With DFT-PBEsol, we obtain for the W-Pd compound WPd3 (I4/mmm, tetragonal) a softest optical mode frequency at q = 0 (negative if unstable) of 123.3 cm⁻¹. Calculations on Y2HfO5 (yttrium hafnium oxide) (C2/c, monoclinic) with DFT-PBEsol yield a calculated direct band gap of 4.709 eV. With DFT-PBEsol, we obtain for the Nb-Ir-Ni compound Nb3IrNi2 (P4/mmm, tetragonal) a DOS within ~0.2 eV of EF of 0.920 states/eV per atom. With DFT-PBEsol, we obtain for magnesium zirconium trioxide (MgZrO3) (R32, rhombohedral) (remark: without LO-TO splitting) a maximum zone-center phonon frequency (no LO-TO splitting) of 729 cm⁻¹. With DFT-HSE06, we obtain for LiHfPtAl (F-43m) a formation energy per atom of -1.02 eV per atom. Calculations on PbSn4S5 (R-3m) with DFT-HSE06 yield a formation energy per atom of -0.39 eV per atom. Calculations on MgZn2Sc2O6 (magnesium zinc scandium oxide) (R3m, rhombohedral) with SevenNet-l3i5 (machine-learned potential) (remark: without LO-TO splitting) yield a maximum zone-center phonon frequency (no LO-TO splitting) of 644 cm⁻¹. Calculations on L12 TiPd3 (biaxial ε∥ = +2%, (001) plane) with DFT-r2SCAN yield a DOS within ~0.2 eV of EF of 0.515 states/eV per atom, an average vF of 2.233 10⁵ m/s, a strain energy per atom of 9.003 meV per atom and an avg. in-plane stress (+ = tension) of 4.713 GPa. When MgGa2 (phase not stated) is measured, the formation enthalpy is -27.72 kJ/mol, or -0.09575 eV/atom (derived from measured fusion and liquid mixing enthalpies, fusion and mixing calorimetry). With DFT-PBEsol, we obtain for MgGa2 (R32) a formation energy per atom of -0.08 eV per atom. With DFT-r2SCAN, we obtain for A15 V3Ge (Pm-3n) (-1% uniaxial strain along [001]) a DOS within ~0.2 eV of EF of 1.367 states/eV per atom, a strain energy per atom of 0.278 meV per atom and a uniaxial stress (tension positive) of -1.566 GPa. With DFT-HSE06, we obtain for the Hf-Ti-Ag compound HfTiAg (P4/nmm, tetragonal) a calculated electronic band gap of 0.00 eV. With WC, we obtain for Au5Ag (P4/mmm) (on the lattice of Au5Cu) a DOS within ~0.2 eV of EF of 0.271 states/eV per atom.